Computed values

Calculations on Hf2Te (space group No. 194) with optB86b-vdW yield a density of 11.58 g/cm³, an energy above competing phases of 70 meV/atom and a states at Fermi level of 0.37 per eV per atom.